Computed values

According to r2SCAN meta-GGA, a Ga atom (bonded to 4 O; to 5 O without the defect; 1.09 Å from the defect) at an O vacancy (charge 0; the missing O was bonded to 2 Ga and 1 Zn; nearest metals Ga at 1.1 Å, Zn at 2.1 Å, Ga at 2.8 Å, Ga at 3.0 Å and Ga at 3.2 Å) in amorphous InGaZnO<sub>4</sub> (remark: not checked against measurements; a learned potential made the glass; with the core hole its sign may differ) has an initial-state Ga 1s binding-energy shift (relative to its element's mean in the defect-free film) of 0.56 eV and an initial-state Ga 1s binding-energy shift (relative to the same atom without the defect) of 0.24 eV. At the r2SCAN meta-GGA level, a Ga atom (bonded to 5 O; 2.39 Å from the defect) at an O vacancy holding two H (charge 0; as two H on metals; the missing O was bonded to 3 Ga; nearest metals Ga at 1.8 Å, Ga at 2.0 Å, Ga at 2.4 Å, Ga at 2.8 Å and Zn at 3.2 Å) in a-InGaZnO (In:Ga:Zn = 1:4:1) (remark: not checked against measurements; a learned potential made the glass; with the core hole its sign may differ) shows an initial-state Ga 1s binding-energy shift (relative to its element's mean in the defect-free film) of 0.20 eV and an initial-state Ga 1s binding-energy shift (relative to the same atom without the defect) of 0.16 eV. At the r2SCAN meta-GGA level, a Ga atom (bonded to 4 O; 3.42 Å from the defect) at an O vacancy holding two H (charge +2; as one H on metal and a hydroxyl; the missing O was bonded to 2 In, 1 Ga and 1 Zn; nearest metals Zn at 2.0 Å, Ga at 2.1 Å, In at 2.5 Å, In at 2.9 Å and Ga at 3.2 Å) in amorphous In-Ga-Zn oxide (In:Ga:Zn = 1:2:1) (remark: not checked against measurements; a learned potential made the glass; without the cell's charged background, about 0.2 eV higher per unit of positive charge; with the core hole its sign may differ) shows an initial-state Ga 1s binding-energy shift (relative to its element's mean in the defect-free film) of 0.19 eV and an initial-state Ga 1s binding-energy shift (relative to the same atom without the defect) of 0.00 eV. According to r2SCAN meta-GGA, a Ga atom (bonded to 5 O; 1.98 Å from the defect) at an O vacancy holding one H (charge +1; as H on metal; the missing O was bonded to 3 Ga; nearest metals Ga at 1.8 Å, Ga at 2.0 Å, Ga at 2.3 Å, Ga at 3.1 Å and Ga at 3.2 Å) in amorphous Ga<sub>2</sub>O<sub>3</sub> (remark: not checked against measurements; a learned potential made the glass; without the cell's charged background, about 0.2 eV higher per unit of positive charge; with the core hole its sign may differ) has an initial-state Ga 1s binding-energy shift (relative to its element's mean in the defect-free film) of 0.17 eV and an initial-state Ga 1s binding-energy shift (relative to the same atom without the defect) of 0.34 eV. At the r2SCAN meta-GGA level, a Ga atom (bonded to 4 O; 2.88 Å from the defect) at an O vacancy holding one H (charge -1; as H on metal; the missing O was bonded to 1 In and 3 Ga; nearest metals In at 2.0 Å, Ga at 2.1 Å, Ga at 2.2 Å, Ga at 2.4 Å and Ga at 3.2 Å) in amorphous ternary oxide containing indium and gallium in a mole ratio of 1 to 2 (remark: not checked against measurements; a learned potential made the glass; metals trap two of the electrons, and in HSE06 such forms are almost never as stable as charge +1; without the cell's charged background, about 0.2 eV higher per unit of positive charge; with the core hole its sign may differ) shows an initial-state Ga 1s binding-energy shift (relative to its element's mean in the defect-free film) of 0.21 eV and an initial-state Ga 1s binding-energy shift (relative to the same atom without the defect) of -0.23 eV. According to r2SCAN meta-GGA, a Ga atom (bonded to 4 O; 3.20 Å from the defect) at interstitial H (charge -1; as a hydroxyl; nearest metals Ga at 2.5 Å, Ga at 2.6 Å, Ga at 2.6 Å, Ga at 2.7 Å and Ga at 2.8 Å) in amorphous ternary oxide containing gallium and zinc in a mole ratio of 5 to 1 (remark: not checked against measurements; a learned potential made the glass; metals trap two of the electrons, and in HSE06 such forms are almost never as stable as charge +1; without the cell's charged background, about 0.2 eV higher per unit of positive charge; with the core hole its sign may differ) has an initial-state Ga 1s binding-energy shift (relative to its element's mean in the defect-free film) of -0.19 eV and an initial-state Ga 1s binding-energy shift (relative to the same atom without the defect) of 0.18 eV. At the r2SCAN meta-GGA level, a Ga atom (bonded to 4 O; 3.82 Å from the defect) at interstitial H (charge +1; as a hydroxyl; nearest metals Ga at 2.4 Å, Zn at 2.5 Å, In at 2.5 Å, Zn at 2.7 Å and In at 2.7 Å) in a-InGaZnO (In:Ga:Zn = 4:2:3) (remark: not checked against measurements; a learned potential made the glass; without the cell's charged background, about 0.2 eV higher per unit of positive charge; with the core hole its sign may differ) shows an initial-state Ga 1s binding-energy shift (relative to its element's mean in the defect-free film) of -0.32 eV and an initial-state Ga 1s binding-energy shift (relative to the same atom without the defect) of 0.03 eV. At the r2SCAN meta-GGA level, a Ga atom (bonded to 5 O; 2.49 Å from the defect) at interstitial H (charge +1; as a hydroxyl; nearest metals Ga at 2.3 Å, Ga at 2.3 Å, Ga at 2.5 Å, Ga at 2.9 Å and In at 3.2 Å) in amorphous ternary oxide containing indium and gallium in a mole ratio of 1 to 1 (remark: not checked against measurements; a learned potential made the glass; without the cell's charged background, about 0.2 eV higher per unit of positive charge; with the core hole its sign may differ) shows an initial-state Ga 1s binding-energy shift (relative to its element's mean in the defect-free film) of -0.20 eV and an initial-state Ga 1s binding-energy shift (relative to the same atom without the defect) of 0.12 eV. At the r2SCAN meta-GGA level, a Ga atom (bonded to 5 O; 3.28 Å from the defect) at interstitial H (charge -1; as a hydroxyl; nearest metals In at 2.7 Å, In at 2.7 Å, In at 2.7 Å, Ga at 2.8 Å and In at 3.2 Å) in amorphous ternary oxide containing indium and gallium in a mole ratio of 3 to 1 (remark: not checked against measurements; a learned potential made the glass; metals trap two of the electrons, and in HSE06 such forms are almost never as stable as charge +1; includes a lasting rearrangement of the glass; without the cell's charged background, about 0.2 eV higher per unit of positive charge; with the core hole its sign may differ) shows an initial-state Ga 1s binding-energy shift (relative to its element's mean in the defect-free film) of 0.03 eV and an initial-state Ga 1s binding-energy shift (relative to the same atom without the defect) of 0.06 eV. At the r2SCAN meta-GGA level, a Ga atom (bonded to 5 O; to 4 O without the defect; 2.46 Å from the defect) at an O vacancy holding two H (charge +2; as one H on metal and a hydroxyl; the missing O was bonded to 1 In and 3 Zn; nearest metals In at 2.0 Å, Zn at 2.1 Å, Zn at 2.3 Å, Zn at 2.8 Å and Zn at 3.1 Å) in a-InGaZnO (In:Ga:Zn = 3:1:1) (remark: not checked against measurements; a learned potential made the glass; without the cell's charged background, about 0.2 eV higher per unit of positive charge; with the core hole its sign may differ) shows an initial-state Ga 1s binding-energy shift (relative to its element's mean in the defect-free film) of 0.17 eV and an initial-state Ga 1s binding-energy shift (relative to the same atom without the defect) of 0.05 eV. At the r2SCAN meta-GGA level, a Ga atom (bonded to 4 O; 3.95 Å from the defect) at an O vacancy holding two H (charge 0; as two H on metals; the missing O was bonded to 2 In, 1 Ga and 1 Zn; nearest metals Zn at 1.9 Å, Ga at 2.1 Å, In at 2.5 Å, In at 3.1 Å and In at 3.6 Å) in amorphous In-Ga-Zn oxide (In:Ga:Zn = 3:2:1) (remark: not checked against measurements; a learned potential made the glass; with the core hole its sign may differ) shows an initial-state Ga 1s binding-energy shift (relative to its element's mean in the defect-free film) of -0.37 eV and an initial-state Ga 1s binding-energy shift (relative to the same atom without the defect) of -0.20 eV. At the r2SCAN meta-GGA level, a Ga atom (neighbours O at 1.79, 1.82, 1.88 and 1.96 Å; nearest metal In at 2.93 Å; 3.06 Å from the defect) at an O vacancy (charge +2; the missing O was bonded to 1 In, 1 Ga and 1 Zn; nearest metals In at 2.8 Å, Zn at 2.9 Å, Ga at 3.1 Å, In at 3.3 Å and Ga at 3.5 Å) in amorphous In-Ga-Zn oxide (In:Ga:Zn = 2:3:1) (remark: not checked against measurements; a learned potential made the glass; includes a lasting rearrangement of the glass; without the cell's charged background, about 0.2 eV higher per unit of positive charge; with the core hole its sign may differ) shows an initial-state Ga 1s binding-energy shift (relative to its element's mean in the defect-free film) of 0.42 eV and an initial-state Ga 1s binding-energy shift (relative to the same atom without the defect) of 0.55 eV. At the r2SCAN meta-GGA level, a Ga atom (bonded to 4 O; 2.39 Å from the defect) at interstitial H (charge +1; as a hydroxyl; nearest metals Ga at 2.4 Å, Ga at 2.5 Å, Ga at 2.5 Å, Ga at 2.7 Å and In at 3.2 Å) in a-InGaZnO (In:Ga:Zn = 1:3:2) (remark: not checked against measurements; a learned potential made the glass; without the cell's charged background, about 0.2 eV higher per unit of positive charge; with the core hole its sign may differ) shows an initial-state Ga 1s binding-energy shift (relative to its element's mean in the defect-free film) of -0.11 eV and an initial-state Ga 1s binding-energy shift (relative to the same atom without the defect) of 0.41 eV. According to r2SCAN meta-GGA, a Ga atom (bonded to 4 O and 1 H; to 4 O without the defect; 1.83 Å from the defect) at interstitial H (charge -1; as H on metal; nearest metals Zn at 1.6 Å, Ga at 1.8 Å, In at 3.0 Å, In at 3.2 Å and Zn at 3.3 Å) in amorphous In-Ga-Zn oxide (In:Ga:Zn = 2:1:1) (remark: not checked against measurements; a learned potential made the glass; usually not the lowest form at this charge; without the cell's charged background, about 0.2 eV higher per unit of positive charge; with the core hole its sign may differ) has an initial-state Ga 1s binding-energy shift (relative to its element's mean in the defect-free film) of -0.23 eV and an initial-state Ga 1s binding-energy shift (relative to the same atom without the defect) of -0.04 eV. At the r2SCAN meta-GGA level, a Ga atom (with a share of the trapped electrons; neighbours O at 1.85, 1.87 and 1.93 Å; nearest metal In at 2.70 Å; 1.64 Å from the defect) at an O vacancy (charge 0; the missing O was bonded to 2 In, 1 Ga and 1 Zn; nearest metals Ga at 1.6 Å, In at 1.8 Å, Zn at 2.3 Å, In at 2.7 Å and In at 3.5 Å) in a-InGaZnO (In:Ga:Zn = 5:1:6) (remark: not checked against measurements; a learned potential made the glass; with the core hole its sign may differ) shows an initial-state Ga 1s binding-energy shift (relative to its element's mean in the defect-free film) of 0.09 eV and an initial-state Ga 1s binding-energy shift (relative to the same atom without the defect) of 0.05 eV. At the r2SCAN meta-GGA level, a Ga atom (bonded to 4 O; to 5 O without the defect; 2.18 Å from the defect) at an O vacancy holding one H (charge +1; as H on metal; the missing O was bonded to 3 In and 1 Ga; nearest metals In at 2.1 Å, Ga at 2.2 Å, In at 2.3 Å, In at 2.7 Å and Zn at 3.0 Å) in a-InGaZnO (In:Ga:Zn = 4:1:1) (remark: not checked against measurements; a learned potential made the glass; without the cell's charged background, about 0.2 eV higher per unit of positive charge; with the core hole its sign may differ) shows an initial-state Ga 1s binding-energy shift (relative to its element's mean in the defect-free film) of 0.42 eV and an initial-state Ga 1s binding-energy shift (relative to the same atom without the defect) of 0.43 eV. According to r2SCAN meta-GGA, a Ga atom (bonded to 4 O; 3.36 Å from the defect) at an O vacancy (charge 0; the missing O was bonded to 2 In and 1 Ga; nearest metals Ga at 1.5 Å, In at 1.8 Å, In at 2.5 Å, Ga at 3.4 Å and Zn at 3.5 Å) in a-InGaZnO (In:Ga:Zn = 3:1:2) (remark: not checked against measurements; a learned potential made the glass; with the core hole its sign may differ) has an initial-state Ga 1s binding-energy shift (relative to its element's mean in the defect-free film) of -0.08 eV and an initial-state Ga 1s binding-energy shift (relative to the same atom without the defect) of -0.02 eV. According to r2SCAN meta-GGA, a Ga atom (bonded to 4 O; 3.37 Å from the defect) at interstitial H (charge +1; as a hydroxyl; nearest metals Ga at 2.5 Å, Zn at 2.6 Å, Zn at 2.6 Å, Ga at 2.7 Å and In at 2.7 Å) in a-InGaZnO (In:Ga:Zn = 1:1:2) (remark: not checked against measurements; a learned potential made the glass; without the cell's charged background, about 0.2 eV higher per unit of positive charge; with the core hole its sign may differ) has an initial-state Ga 1s binding-energy shift (relative to its element's mean in the defect-free film) of -0.09 eV and an initial-state Ga 1s binding-energy shift (relative to the same atom without the defect) of -0.01 eV. At the r2SCAN meta-GGA level, a Ga atom (bonded to 4 O; 3.69 Å from the defect) at an O vacancy holding one H (charge +1; as H on metal; the missing O was bonded to 3 Ga; nearest metals Ga at 1.8 Å, Ga at 2.0 Å, Ga at 2.3 Å, Zn at 3.2 Å and Ga at 3.3 Å) in amorphous ternary oxide containing gallium and zinc in a mole ratio of 2 to 1 (remark: not checked against measurements; a learned potential made the glass; without the cell's charged background, about 0.2 eV higher per unit of positive charge; with the core hole its sign may differ) shows an initial-state Ga 1s binding-energy shift (relative to its element's mean in the defect-free film) of -0.15 eV and an initial-state Ga 1s binding-energy shift (relative to the same atom without the defect) of 0.04 eV. At the r2SCAN meta-GGA level, a Ga atom (bonded to 4 O; to 5 O without the defect; 2.86 Å from the defect) at an O vacancy (charge +2; the missing O was bonded to 1 Ga and 3 Zn; nearest metals Zn at 2.1 Å, Zn at 2.4 Å, Ga at 2.5 Å, Ga at 2.9 Å and Zn at 3.2 Å) in a-InGaZnO (In:Ga:Zn = 1:3:6) (remark: not checked against measurements; a learned potential made the glass; the structure isn't a minimum in HSE06; includes a lasting rearrangement of the glass; without the cell's charged background, about 0.2 eV higher per unit of positive charge; with the core hole its sign may differ) shows an initial-state Ga 1s binding-energy shift (relative to its element's mean in the defect-free film) of -0.03 eV and an initial-state Ga 1s binding-energy shift (relative to the same atom without the defect) of -0.02 eV. According to r2SCAN meta-GGA, a Ga atom (bonded to 4 O; 3.26 Å from the defect) at interstitial H (charge -1; as a hydroxyl; nearest metals Zn at 2.3 Å, Zn at 2.4 Å, Ga at 2.6 Å, Ga at 2.6 Å and Ga at 2.9 Å) in amorphous ternary oxide containing gallium and zinc in a mole ratio of 1 to 2 (remark: not checked against measurements; a learned potential made the glass; metals trap two of the electrons, and in HSE06 such forms are almost never as stable as charge +1; without the cell's charged background, about 0.2 eV higher per unit of positive charge; with the core hole its sign may differ) has an initial-state Ga 1s binding-energy shift (relative to its element's mean in the defect-free film) of -0.34 eV and an initial-state Ga 1s binding-energy shift (relative to the same atom without the defect) of -0.10 eV.